At the LDA level, Ba2FeTaO6 (P4/mmm) (+1.5% shear strain between [001] and [110]) shows a ⟨d_NN⟩ of 2.119 Å, a shortest bond length from Ba to its first coordination sphere of 2.687 Å and a d_max from Ba to its first coordination shell of 2.975 Å.
According to PBEsol, IrCo (R-3m, no. 166) (+1% (0001) biaxial strain, out-of-plane dimension fixed) has a ⟨d_NN⟩ of 2.577 Å, a shortest bond length from Ir to its first coordination sphere of 2.577 Å and a d_max from Ir to its first coordination shell of 2.661 Å.
According to PBE, AgBiO2 (C2/c, no. 15) (in the unit cell of NaBiO2) has a ⟨d_NN⟩ of 2.225 Å and an average Ag-site bond length (6 nearest neighbors) of 2.581 Å.
At the r2SCAN level, a two-dimensional crystal of HfZrS4 (ε_biax = -3% in plane) shows a ⟨d_NN⟩ of 2.525 Å, a height difference Δz between the highest and lowest atoms of 2.991 Å, a shortest bond length from Hf to its first coordination sphere of 2.516 Å and a d_max from Hf to its first coordination shell of 2.521 Å.
According to PBEsol, copper gallium sulfide (CuGaS2) (P3m1, no. 156) (remark: doubtful) has a ⟨d_NN⟩ of 2.249 Å and a shortest bond length from S to its first coordination sphere of 2.226 Å.
At the PBEsol level, a two-dimensional crystal of germanium monosulfide (GeS) shows a ⟨d_NN⟩ of 2.375 Å, a height difference Δz between the highest and lowest atoms of 2.418 Å, a length of lattice vector a of 3.738 Å and an average S-site bond length (3 nearest neighbors) of 2.463 Å.
According to PBEsol, InGaN2 (P3m1, no. 156) (+3% (11-20) biaxial strain, out-of-plane dimension fixed) has a ⟨d_NN⟩ of 2.055 Å, a shortest bond length from N to its first coordination sphere of 1.968 Å and a d_max from N to its first coordination shell of 2.232 Å.
According to PBEsol, SnSi3CGe3 (Cm, no. 8) (+3% (001) biaxial strain, out-of-plane dimension fixed) has a ⟨d_NN⟩ of 2.222 Å, a shortest bond length from Si to its first coordination sphere of 1.925 Å and a d_max from Si to its first coordination shell of 2.427 Å.
According to PBE, PbHfS3 (Pnma, no. 62) (-1.5% [010] uniaxial strain, lateral dimensions fixed) has a ⟨d_NN⟩ of 2.579 Å, a shortest bond length from S to its first coordination sphere of 2.515 Å and a d_max from S to its first coordination shell of 2.726 Å.
According to PBEsol, a two-dimensional crystal of SbNbC2 (in the unit cell of SbVC2) has a ⟨d_NN⟩ of 2.058 Å, a height difference Δz between the highest and lowest atoms of 3.781 Å and an average Nb-site bond length (4 nearest neighbors) of 2.012 Å.
According to PBEsol, a sheet of WMoO6 (+1.6% biaxial strain in its plane) has a ⟨d_NN⟩ of 1.812 Å, a height difference Δz between the highest and lowest atoms of 6.263 Å, a shortest bond length from W to its first coordination sphere of 1.698 Å and a d_max from W to its first coordination shell of 1.958 Å.
At the PBEsol level, GeSi3O8 (Immm, no. 71) (+2.25% (001) biaxial strain, out-of-plane dimension fixed) shows a ⟨d_NN⟩ of 1.806 Å, a shortest bond length from Si to its first coordination sphere of 1.793 Å and a d_max from Si to its first coordination shell of 1.872 Å.
According to PBEsol, a sheet of SnSe has a ⟨d_NN⟩ of 2.692 Å, a height difference Δz between the highest and lowest atoms of 2.697 Å, a length of lattice vector a of 4.236 Å, a b-axis lattice constant of 4.238 Å and an average Sn-site bond length (5 nearest neighbors) of 2.935 Å.
According to PBE+D3(BJ), Zn2PCl (P3m1, no. 156) (-3.6% (0001) biaxial strain, out-of-plane dimension fixed) has a ⟨d_NN⟩ of 2.298 Å, a shortest bond length from Cl to its first coordination sphere of 2.498 Å and a d_max from Cl to its first coordination shell of 2.498 Å.
At the r2SCAN level, HfZr2N3 (Cm, no. 8) (+2.4% [001] uniaxial strain, lateral dimensions fixed) shows a ⟨d_NN⟩ of 2.277 Å, a shortest bond length from N to its first coordination sphere of 2.264 Å and a d_max from N to its first coordination shell of 2.366 Å.
According to PBE, LiPtF6 (R-3, no. 148) (+1% [0001] uniaxial strain, lateral dimensions fixed) has a ⟨d_NN⟩ of 1.940 Å, a shortest bond length from Li to its first coordination sphere of 2.053 Å and a d_max from Li to its first coordination shell of 2.053 Å.
At the PBE level, Ba2Ta2O7 (Fd-3m, no. 227) (in the unit cell of Sr2Ta2O7) shows a ⟨d_NN⟩ of 2.090 Å and an average Ba-site bond length (2 nearest neighbors) of 2.325 Å.
According to r2SCAN, Ge3C (P2/m, no. 10) (+2.4% (001) biaxial strain, out-of-plane dimension fixed) has a ⟨d_NN⟩ of 2.044 Å, a shortest bond length from C to its first coordination sphere of 1.498 Å and a d_max from C to its first coordination shell of 1.498 Å.
According to PBEsol, Hf2ZrTiO8 (Cmmm, no. 65) (+2.4% (010) biaxial strain, out-of-plane dimension fixed) has a ⟨d_NN⟩ of 2.043 Å, a shortest bond length from Zr to its first coordination sphere of 2.081 Å and a d_max from Zr to its first coordination shell of 2.149 Å.
According to PBE, BST50 (BaSrTi2O6) (Fm-3m, no. 225) (-4.5% (001) biaxial strain, out-of-plane dimension fixed) has a ⟨d_NN⟩ of 2.078 Å, a shortest bond length from Sr to its first coordination sphere of 2.691 Å and a d_max from Sr to its first coordination shell of 2.755 Å.
According to PBE, cesium oxide (Cs2O) (R-3m, no. 166) (-3% (0001) biaxial strain, out-of-plane dimension fixed) has a ⟨d_NN⟩ of 2.855 Å, a shortest bond length from O to its first coordination sphere of 2.855 Å and a d_max from O to its first coordination shell of 2.855 Å.
At the PBE level, rock-salt thulium nitride (sheared by +2.4% between the [001] and [110] axes) shows a ⟨d_NN⟩ of 2.413 Å, a shortest bond length from N to its first coordination sphere of 2.413 Å and a d_max from N to its first coordination shell of 2.413 Å.
At the PBE+D3(BJ) level, WMoSSe3 (Cm, no. 8) (sheared by +3.6% between the [010] and [100] axes) shows a ⟨d_NN⟩ of 2.465 Å, a shortest bond length from Se to its first coordination sphere of 2.522 Å and a d_max from Se to its first coordination shell of 2.538 Å.
At the r2SCAN level, NbWAl10 (R-3, no. 148) (+2% [0001] uniaxial strain, lateral dimensions fixed) shows a ⟨d_NN⟩ of 2.742 Å, a shortest bond length from Al to its first coordination sphere of 2.731 Å and a d_max from Al to its first coordination shell of 2.909 Å.